DFT results

Compound, Space group, experiment, Theory, Shear modulus [GPa], Young's modulus [GPa]
CaSi2B2O8, P-1, "CaSi2B2O8 (danburite, Pnma): shear modulus 64.2 GPa (single crystal, 298 K, isotropic aggregate value)", r2SCAN, 126, 302
Ba2YGaTe5, Cmc2_1, -, r2SCAN, 15, 40
Co2ZnSi, P-6m2, -, r2SCAN, 85, 219
ordered W0.25Mo0.75, Fm-3m, -, r2SCAN, 136, 352
Na2B6Se3, R-3c, -, r2SCAN, 23, 60
Pd7Pt6Cu19, P4/mmm, -, r2SCAN, 51, 140
Ti3VN4, Pm-3m, -, r2SCAN, 202, 491
LiGaBr4, P2_1/c, -, r2SCAN+rVV10, 9, 22
Ta3V6MnSi2, P3m1, -, r2SCAN, 75, 197
LaTaON2, Ima2, -, r2SCAN+rVV10, 95, 247
Mo5O14Cl2, Cm, -, r2SCAN+rVV10, 32, 75
AlRuO4, P2_1/c, -, r2SCAN, 116, 300
V5CrGa3N3, P3m1, -, r2SCAN, 89, 222
Mn3Pt, P63/mmc, -, r2SCAN, 66, 167
Fe9Si, I4_1/a, -, r2SCAN, 84, 218
ordered NbAs0.5P0.5, Pmn2_1, -, PBEsol, 88, 224
Nb3Mn, Immm, -, r2SCAN, 62, 168
Mg3Ti2O6, C2/m, -, r2SCAN+U, 114, 280
CoHfO3, Pnma, -, r2SCAN+U, 71, 189
K4Re2OCl10, I4/mmm, -, r2SCAN+rVV10, 12, 29
Nb3Mn3ZnSi2, Pnma, -, r2SCAN, 87, 218
VN, R-3m, "VN (NaCl type, Fm-3m): shear modulus 142 GPa, Young's modulus 357 GPa", PBEsol, 263, 635
TaIrB, Pnma, -, r2SCAN, 157, 404
K3Ag3P2, R-3m, -, r2SCAN+rVV10, 14, 36